First-principles data

| Compound | Symmetry | Case | Method | Remark | Result |
|---|---|---|---|---|---|
| Ti3GeO8 | Pmmm | - | HSE | - | calculated smallest direct gap 3.116 eV |
| HfNbMo3 | R3m | - | OFR2 | - | formation energy -0.11 eV/atom |
| tetragonal germanium(IV) sulfide | #137 | - | HSE06+D3(BJ) | - | calculated smallest direct gap 2.556 eV |
| InGa4P2As3 | R3m | +2.4% biaxial strain in the (0001) plane, other dimensions held | HSE | - | mean distance to the nearest neighbour 2.449 Å; shortest distance from As to its first shell of neighbours 2.478 Å; longest distance from As to its first shell of neighbours 2.660 Å |
| K4IClBr2 | I-4 | - | PET-OMat-S (machine-learned potential) | - | bulk modulus 9 GPa |
| monoclinic In2Ga2S5Se | #5 | - | MACE-MPA-0 (machine-learned potential) | - | volume 21.3 Å³/atom |
| rhombohedral AuSn2Sb | #166 | +2% biaxial strain in the (0001) plane | r²SCAN | without LO-TO splitting | highest zone-center phonon frequency 120 cm-1 |
| triclinic Cs3LuBrCl5 | #1 | - | r²SCAN | - | volume 38.5 Å³/atom |